DFT results

tetragonal AgO
functional: r2SCAN
hole mass (in the ab plane): 1.2 m_e
hole mass (along c): 1.9 m_e

Fe2Rb3S4 (No. 62)
functional: r2SCAN+rVV10
electrons per atom (filled shells, Rb 4p): 6.0
band centre from the valence band top (filled shells, Rb 4p): -11.18 eV
electrons per atom (filled shells, Fe 3d): 6.3
band centre from the valence band top (filled shells, Fe 3d): -3.45 eV
electrons per atom (filled shells, S 3p): 5.1
band centre from the valence band top (filled shells, S 3p): -2.62 eV

MgTi4Zn5 (No. 123)
functional: r2SCAN
states at the Fermi level per eV per atom of its element (Ti 3d): 0.72
states at the Fermi level per eV per atom of its element (Zn 3d): 0.010

LaP6Si2 (No. 36)
functional: r2SCAN
bulk over shear modulus: 1.60
longitudinal sound speed: 5.99 km/s
transverse sound speed: 3.49 km/s
mean sound speed: 3.88 km/s
Debye temperature: 418 K
minimum lattice thermal conductivity: 0.95 W/(m K)

Ge2Se3SiY6 (No. 12)
functional: r2SCAN+rVV10
formation energy: -1.6 eV/atom

Cu2Ni4Sc (No. 139)
functional: r2SCAN
computed band gap: 0.0 eV

Pd2SiYb (No. 62)
functional: r2SCAN
reflectance (450 nm): 45 %
reflectance (550 nm): 53 %
reflectance (633 nm): 51 %
reflectance (650 nm): 51 %

AuCl6Cu2 (No. 15)
functional: r2SCAN+U+rVV10
states at the Fermi level: 0.61 per eV per atom